Computed values

crystal	space group	system	functional	nearest-neighbour distance dNN of Ir (neighbour: As), charge +2 [Å]	off-center distance of the Ir dopant, charge state +2 [Å]	nearest-neighbour distance dNN of Ir (neighbour: As), charge +1 [Å]	off-center distance of the Ir dopant, charge state +1 [Å]
In3AlAs4	P-43m	Ir on In's site, an ordered alloy	r2SCAN+rVV10	2.38	0.02	2.40	0.03